First-principles data

Calculations on the reaction O-H* + HfCpCl3 → O-Hf(C5H5)Cl2* + HCl (HfCpCl3 = trichloro(cyclopentadienyl)hafnium) on β-Si$_{3}$N$_{4}$(0001) slab carrying 6.0 OH and 6.0 NH surface groups per nm² (at a gas pressure of 10 Pa, in a 1.50 nm² simulation cell) with transition-state theory on ωB97M-V//r²SCAN+rVV10 (remark: r2SCAN+rVV10 missed its lab check on sticking probabilities; includes a surface proton's move; the slab has a lower form) yield a log10 of the site-normalized net reaction rate in s⁻¹ at 150 °C, with competing channels neglected of 0.1, a log10 of the site-normalized net reaction rate in s⁻¹ at 250 °C, with competing channels neglected of 0.0, a log10 of the site-normalized net reaction rate in s⁻¹ at 350 °C, with competing channels neglected of -0.3 and a log10 of the site-normalized net reaction rate in s⁻¹ at 450 °C, with competing channels neglected of -0.5.
Calculations on the reaction MoF6 → MoF5* + F* at a full inhibitor layer of butanethiol (bound by BuSH → C4H9* + S* + ½ H2; 2.7 per nm²), less one molecule per cell, on bare W(110) surface (at a gas pressure of 10 Pa, in a 1.48 nm² simulation cell) with transition-state theory on optB88-vdW//r²SCAN+rVV10 (remark: not checked against measurements; from a constrained structure, not a true saddle; with estimated vibrations) yield a log10 of the site-normalized net reaction rate in s⁻¹ at 250 °C, with competing channels neglected of 4.2, a log10 of the site-normalized net reaction rate in s⁻¹ at 400 °C, with competing channels neglected of 4.1 and a log10 of the site-normalized net reaction rate in s⁻¹ at 550 °C, with competing channels neglected of 4.0.
With transition-state theory on r²SCAN+rVV10, we obtain for the reaction [C4H9S]* + HfCp2Cl2 → Cl* + [C4H9S]Hf(C5H5)2Cl (HfCp2Cl2 = dichlorobis(cyclopentadienyl)hafnium) at a full inhibitor layer of butanethiol (bound by BuSH → C4H9S* + ½ H2; 5.7 per nm²), less one molecule per cell, on bare Ru(0001) surface (at a gas pressure of 10 Pa, in a 1.57 nm² simulation cell) (remark: not checked against measurements; a higher saddle may lie on the way; from a constrained structure, not a true saddle; with estimated vibrations) a log10 of the site-normalized net reaction rate in s⁻¹ at 150 °C, with competing channels neglected of -32.7, a log10 of the site-normalized net reaction rate in s⁻¹ at 250 °C, with competing channels neglected of -26.9 and a log10 of the site-normalized net reaction rate in s⁻¹ at 350 °C, with competing channels neglected of -22.9.
With transition-state theory on rev-vdW-DF2//r²SCAN+rVV10, we obtain for the reaction MoOCl4 → MoOCl3* + Cl* at a full inhibitor layer of butylphosphonic acid (bound by BuPO3H2 → PC4H10O3* + ½ H2; 5.6 per nm²), less one molecule per cell, on clean TiN (100) facet (at a gas pressure of 10 Pa, in a 1.78 nm² simulation cell) (remark: not checked against measurements; a product has no bond to the surface, and might desorb; each molecule is taken to wait as the bound ion; from a constrained structure, not a true saddle; its electronic state is in doubt; the adsorbed precursor is ionized, so this holds only at about one per cell; the product can fall back, so it assumes a further step that takes 1 s; with estimated vibrations) a log10 of the site-normalized net reaction rate in s⁻¹ at 250 °C, with competing channels neglected of -0.9, a log10 of the site-normalized net reaction rate in s⁻¹ at 400 °C, with competing channels neglected of -3.6 and a log10 of the site-normalized net reaction rate in s⁻¹ at 550 °C, with competing channels neglected of -5.6.
With transition-state theory on ωB97M-V//r²SCAN+rVV10, we obtain for the reaction C2H2N3* + H* → triazole at a full inhibitor layer of 1,2,4-triazole (bound by triazole + OH* → C2H2N3* + H2O; 2.7 per nm²) on a-Al$_{2}$O$_{3}$ with a surface OH coverage of 7.2 per nm² (supercell area of 1.11 nm²) (remark: r2SCAN+rVV10 missed its lab check on layers' densities and losses; one patch of a glass that a learned potential made; the slab has a lower form; with estimated vibrations) a log10 of the site-normalized net reaction rate in s⁻¹ at 150 °C, with competing channels neglected of -17.2, a log10 of the site-normalized net reaction rate in s⁻¹ at 250 °C, with competing channels neglected of -10.6, a log10 of the site-normalized net reaction rate in s⁻¹ at 350 °C, with competing channels neglected of -6.2 and a log10 of the site-normalized net reaction rate in s⁻¹ at 450 °C, with competing channels neglected of -3.3.
With transition-state theory on optB88-vdW//r²SCAN+rVV10, we obtain for the reaction O-H* + Hf(NMe2)4 → O-Hf(NMe2)3* + HNMe2 (Hf(NMe2)4 = tetrakis(dimethylamido)hafnium) at a full inhibitor layer of 1,3-dimethylimidazol-2-ylidene (bound by IMe + H* → C5H9N2*; 0.8 per nm²) on a-HfO$_{2}$ with a surface OH coverage of 6.7 per nm² (at a gas pressure of 10 Pa, in a 1.19 nm² simulation cell) (remark: not checked against measurements; crowded by its periodic images; one patch of a glass that a learned potential made; with estimated vibrations) a log10 of the site-normalized net reaction rate in s⁻¹ at 150 °C, with competing channels neglected of 4.1, a log10 of the site-normalized net reaction rate in s⁻¹ at 250 °C, with competing channels neglected of 4.1 and a log10 of the site-normalized net reaction rate in s⁻¹ at 350 °C, with competing channels neglected of 4.0.
With transition-state theory on ωB97M-V//r²SCAN+rVV10, we obtain for the reaction PhPO3H2 → C6H6O3P* + H* (by O-H scission, opening one of the surface's Si-O bonds; PhPO3H2 = phenylphosphonic acid) on methylated amorphous SiO2 (a model of SiOCH), with 2.8 Si-CH3 and 1.4 OH per nm² (1.45 nm² cell, gas at 10 Pa) (remark: r2SCAN+rVV10 missed its lab check on sticking probabilities; a lower path may exist; one patch of a glass that a learned potential made; the product can fall back, so it assumes a further step that takes 1 s; the slab may have a lower form; with estimated vibrations) a log10 of the site-normalized net reaction rate in s⁻¹ at 150 °C, with competing channels neglected of -9.8, a log10 of the site-normalized net reaction rate in s⁻¹ at 250 °C, with competing channels neglected of -9.7, a log10 of the site-normalized net reaction rate in s⁻¹ at 350 °C, with competing channels neglected of -10.6 and a log10 of the site-normalized net reaction rate in s⁻¹ at 450 °C, with competing channels neglected of -11.3.
With transition-state theory on optB88-vdW//r²SCAN+rVV10, we obtain for the reaction Ru(EtCp)2 → C14H17Ru* + H* (by C-H scission; Ru(EtCp)2 = bis(ethylcyclopentadienyl)ruthenium) at a full inhibitor layer of 1-octanethiol (bound by OctSH → C8H17S* + ½ H2; 6.1 per nm²), less one molecule per cell, on bare Cu(111) (1.48 nm² cell, gas at 10 Pa) (remark: not checked against measurements; a structure isn't fully relaxed; from a constrained structure, not a true saddle; the final products' energy is unknown; with estimated vibrations) a log10 of the site-normalized net reaction rate in s⁻¹ at 150 °C, with competing channels neglected of -36.9, a log10 of the site-normalized net reaction rate in s⁻¹ at 250 °C, with competing channels neglected of -29.9 and a log10 of the site-normalized net reaction rate in s⁻¹ at 350 °C, with competing channels neglected of -25.2.
Calculations on the reaction Mo(CO)6 → Mo(CO)5* + CO on a-TiO$_{2}$ with a surface OH coverage of 4.1 per nm² (at a gas pressure of 10 Pa, in a 1.46 nm² simulation cell) with transition-state theory on rev-vdW-DF2//r²SCAN+rVV10 (remark: this method missed its lab check on sticking probabilities; one patch of a glass that a learned potential made) yield a log10 of the site-normalized net reaction rate in s⁻¹ at 150 °C, with competing channels neglected of -10.2, a log10 of the site-normalized net reaction rate in s⁻¹ at 250 °C, with competing channels neglected of -8.3, a log10 of the site-normalized net reaction rate in s⁻¹ at 350 °C, with competing channels neglected of -7.0 and a log10 of the site-normalized net reaction rate in s⁻¹ at 450 °C, with competing channels neglected of -6.0.